{"compound": "(110)-oriented Ag₃Cu₇ surface", "space_group": "No. 123", "system": "8.0 Å thick film", "method": "PBEsol", "workfunction [eV]": 4.72}